We ran rSCAN on layered hexagonal aluminum nitride and found that its energy relative to wurtzite is 116.8 meV per atom.